## CuNbS₃ (Cmcm)
r²SCAN results
shortest Cu–S distance: 2.22 Å
shortest Nb–S distance: 2.55 Å

## K₂Zn₃SnP₄ (Cm)
r²SCAN results
average Bader volume per K atom: 21.3 Å^3
average Bader volume per Zn atom: 15.4 Å^3
average Bader volume per Sn atom: 21.7 Å^3
average Bader volume per P atom: 29.8 Å^3